First-principles data

Formula & Symmetry & Theory & Remark & Energy of mixing from ZrTi2VSi4 and HfTi2VSi4 in the Pmmm structure [meV/atom] \\
\hline
HfZrTi4V2Si8 & #65 & PET-OMat-S (machine-learned potential) & doubtful: the cell and its end members may not have kept one structure & 0.409 \\